Computed values

formula, space group, system, method, remark, distance between B and its nearest neighbor O in the +3 charge state [angstrom], off-centre displacement of the B atom at charge +3 [angstrom], distance between B and its nearest neighbor O in the +2 charge state [angstrom], off-centre displacement of the B atom at charge +2 [angstrom], distance between B and its nearest neighbor O in the +1 charge state [angstrom], off-centre displacement of the B atom at charge +1 [angstrom]
Aurivillius-phase SrBi2Ta2O9, Cmc21, B on Ta's site, r2SCAN, this charge state isn't settled, 1.39, 1.20, 1.41, 1.08, 1.46, 0.95